[SevenNet-0 (machine-learned potential)] Nb2Te3Se3 (space group Pm, no. 6) (remark: doubtful: it includes the strain energy of another functional's geometry): formation energy = -0.5 eV/atom
[DFT (PBEsol)] Cs2KZrOF5 (space group I4mm), neutral F vacancy (6-fold site), 30-atom cell, from the pure elements: formation energy = 6.3 eV
[DFT (r2SCAN)] (11-20) Sc2C surface (space group P-3m1, no. 164), 11.5 Å slab: work function = 3.0 eV
[HISS] (100) NaBTiO4 surface (space group I-4, no. 82), 12.3 Å slab: electron affinity = 3.6 eV
[DFT (PBEsol)] 4H-SiC, As_{Si} (site 2 of 2), 1 of 16 replaced: substitution energy = 3.5 eV
[DFT (r2SCAN)] Ti2VRuO6 (space group R3), neutral Ti vacancy (site 2 of 2), 40-atom cell: density of states within about 0.4 eV of the Fermi level = 0.185 states/eV per atom, spin polarisation near the Fermi level = 82.53 %, net spin moment of the cell = 8 μB, largest spin moment on one atom = 1.639 μB
[HSE06+D3(BJ)] YPSe4 (space group P-1, no. 2): calculated smallest direct gap = 2.081 eV
[hybrid DFT (HSE06)] CuBSSe (space group I212121, no. 24), As_{S}, 1 of 8 replaced: calculated widest gap near the Fermi level = 1.423 eV, calculated gap between filled and empty levels = 0.848 eV, net spin moment of the cell = 1 μB, largest spin moment on one atom = 0.188 μB
[DFT (r2SCAN)] FeCo5Al4 (space group P4/mmm), (110) surface, 4.0 Å film (remark: doubtful): work function = 4.5 eV
[MS1] Hf3N2O3 (space group Cmc21, no. 36), C_{N} (3-fold site), 1 of 8 replaced: net spin moment of the cell = 1 μB, largest spin moment on one atom = 0.297 μB
[PBEsol+D3(BJ)] BaCa2MgSe4 (space group Cmcm), I substituting for Se (next to 2 Mg), 12.5% I (remark: doubtful: the moment doesn't fit the electron count, so bands are partly filled on this k-mesh): net spin moment of the cell = 0.735 μB, largest spin moment on one atom = 0.046 μB
[DFT (r2SCAN)] MgGa2SnAs4 (space group I-42m, no. 121), Ge_{Ga}, 1 of 8 replaced: substitution energy = 1.4 eV